Computed values

According to r2SCAN+D3(BJ), a chlorine-for-sulfur substitution (next to 1 Hf, 1 Sn and 1 Zr) in HfS8Sn2Zr in C2/m, no. 12 (1 out of 32) (remark: doubtful: it includes the strain energy of another functional's geometry) has a substitution energy of -1.04 eV.
At the MACE-MPA-0 (machine-learned potential) level, AlHf6InP2 in Amm2, no. 38 shows a volume of 20.1 Å³ per atom.